Simulation summary

According to ωB97M-V//ωB97X-D3(BJ), the gas-phase dissociation Sn(allyl)Cl3 → SnCl3 + allyl (remark: not checked against measurements) has a BDE(0 K) of 2.23 eV.